DFT results

Task: estimate the r2SCAN+rVV10 result for a (100)-oriented Sc6Te2Se surface in C2/m.
Answer: work function 3.77 eV

Task: estimate the DFT (r2SCAN) result for a (112)-oriented Mn5Ga2Al surface in I4/mmm.
Answer: work function 4.24 eV

Q: What does DFT (r2SCAN) give for a (130)-oriented Hf3CSb surface in Cmcm?
A: The work function is 3.89 eV.

Q: What does DFT (r2SCAN) give for a (111)-oriented κ-Co3AlC surface?
A: The work function is 4.98 eV.

Q: What does DFT (r2SCAN) give for a (111)-oriented Ho2InSe surface in Cmcm?
A: The work function is 3.53 eV.

Task: estimate the DFT (r2SCAN) result for the (021) surface of Y3Ni in Pnma.
Answer: work function 3.22 eV

Task: estimate the DFT (r2SCAN) result for a (10-12)-oriented Zr4GaC3 surface in P63/mmc.
Answer: work function 3.31 eV

Task: estimate the r2SCAN+D4 result for a (001)-oriented hafnium tritelluride surface in P21/m.
Answer: work function 5.00 eV